- NaMgCuF6 (P312), neutral H interstitial, 27-atom cell, from the pure elements: HSE06 (remark: doubtful: it includes the strain energy of another functional's geometry) formation energy -1.46 eV
- Fr2HgF6 (Fm-3m), neutral vacant F site (Va(F)), pure-element reservoirs, 36-atom supercell: HSE06 (remark: doubtful: it includes the strain energy of another functional's geometry) formation energy -0.37 eV
- BaCu2Si (Pmmn), neutral Cu interstitial, 32-atom cell, from the pure elements: PBEsol formation energy 1.35 eV
- Ti5NbC2N4 (P3m1), neutral Nb-on-Ti antisite (site 4 of 5), 48-atom cell, from the pure elements: HSE06 (remark: doubtful: it includes the strain energy of another functional's geometry) formation energy 1.28 eV
- FePd2Au (P4/mmm), neutral O interstitial (O(i)), pure-element reservoirs, 32-atom supercell: PBEsol formation energy 2.60 eV
- ScHfPt4In2 (P-6m2), neutral Sc vacancy, 32-atom cell, from the pure elements: r2SCAN+SOC (remark: doubtful: it includes the strain energy of another functional's geometry) formation energy 4.49 eV
- Ta3Mo5 (Im-3m), neutral Ta-on-Mo antisite (Ta(Mo)) (next to 8 Mo), Mo-rich limit, 32-atom supercell: SevenNet-0 (machine-learned potential) formation energy 0.44 eV
- CaScPt2Al (I-4m2), neutral Al-on-Ca antisite (Al(Ca)), pure-element reservoirs, 25-atom supercell: r2SCAN+rVV10 (remark: doubtful: it includes the strain energy of another functional's geometry) formation energy 1.69 eV
- ordered Ta0.5Nb0.5MoS4 (Pmm2), neutral Ta-on-Mo antisite (Ta(Mo)) (site 2 of 2), pure-element reservoirs, 24-atom supercell: r2SCAN+D3(BJ) formation energy -0.79 eV
- Sc5Ir4Ga (P4/mmm), neutral Ga-on-Ir antisite (site 1 of 2), 40-atom cell, from the pure elements: HSE06 (remark: doubtful: it includes the strain energy of another functional's geometry) formation energy 1.30 eV
- Y2H2BrI3 (P3m1), neutral Y vacancy (site 1 of 2), 32-atom cell, from the pure elements: PET-OMat-S (machine-learned potential) (remark: doubtful: it includes the strain energy of another functional's geometry) formation energy 8.06 eV
- Y2PbTe4 (P-1), neutral vacant Te site (Va(Te)) (5-fold site), pure-element reservoirs, 35-atom supercell: HSE06 (remark: doubtful: it includes the strain energy of another functional's geometry) formation energy 3.05 eV
- BaPd2Al9 (P6/mmm), neutral vacant Al site (Va(Al)) (2-fold site), pure-element reservoirs, 24-atom supercell: SevenNet-0 (machine-learned potential) formation energy 0.76 eV
- BaAlBO3F2 (P63/m), neutral F vacancy, 48-atom cell, from the pure elements: r2SCAN+D4 (remark: doubtful: it includes the strain energy of another functional's geometry) formation energy 6.91 eV
- SrNbIr2Al (I-4m2), neutral Al-on-Nb antisite, 25-atom cell, from the pure elements: PBEsol formation energy -0.74 eV
- MoSiC2 (R3m), neutral C vacancy (next to 3 Mo and 1 Si), 32-atom cell, from the pure elements: PBEsol formation energy 0.75 eV